Calculated properties

With r2SCAN, we obtain for Ga5 Ir1 U1 [P4/mmm, no. 123] a nearest-neighbour bond length d(Ir–Ga) of 2.54 Å, a Ga–Ga nearest-neighbor distance of 2.69 Å and a nearest-neighbour bond length d(U–Ga) of 2.97 Å.

Calculations on N2 Pa1 Se1 Y1 [I4mm, no. 107] with r2SCAN yield a nearest-neighbour bond length d(Pa–N) of 2.17 Å, a nearest-neighbour bond length d(Y–N) of 2.29 Å and a nearest-neighbour bond length d(Y–Se) of 3.35 Å.